DFT results

Compound, Method, Remark, Result
"amorphous Ta–Sr–Mg–O (25.2 at.% Ta, 3.7 at.% Sr, 2.2 at.% Mg and 68.9 at.% O)", r2SCAN+rVV10, a learned potential made the glass, density ρ 7.282 g/cm3; elastic modulus (E) 89.7 GPa; average cation coordination 5.90; bond length (mean) 2.069 Å; formation energy -3.08 eV/atom
"amorphous Zr–Al–Hf–O (23.3 at.% Zr, 5.8 at.% Al, 5.1 at.% Hf and 65.7 at.% O)", r2SCAN, a learned potential made the glass, low-frequency dielectric constant 20.6
"amorphous Si–Al–Ba–Y–O (22.5 at.% Si, 7.6 at.% Al, 4 at.% Ba, 2.2 at.% Y and 63.7 at.% O)", r2SCAN, a learned potential made the glass, low-frequency dielectric constant 6.39
"amorphous Ta–Zr–O (20.9 at.% Ta, 9 at.% Zr and 70.1 at.% O)", r2SCAN, a learned potential made the glass, low-frequency dielectric constant 20.3